Simulation summary

Task: estimate the harmonic transition-state theory on r2SCAN+rVV10//rev-vdW-DF2 result for the reaction NH3* → NH2* + H* on Mo(110) precovered with 10.7 O per nm² (1.12 nm² cell) (remark: the same calculation in rev-vdW-DF2 missed its lab check on clean surfaces' barriers; the layer rearranges into a lower form than its reference; the layer has a lower arrangement that the search missed; the barrier may be too high, as the path starts above the reactants' lowest state).
Answer: base-10 logarithm of the per-site reverse rate constant in s⁻¹ at 300 °C and unit coverages -0.8

Task: estimate the harmonic transition-state theory on r2SCAN+rVV10//rev-vdW-DF2 result for HCN* → CH* + N* on the Si/Ti-terminated C54-TiSi2(131) surface (lattice parameters a < b < c) (remark: the same calculation in rev-vdW-DF2 missed its lab check on barriers).
Answer: base-10 logarithm of the per-site reverse rate constant in s⁻¹ at 300 °C and unit coverages -3.6 and log10 of the probability of reaction per surface impingement from the gas at 300 °C 0.0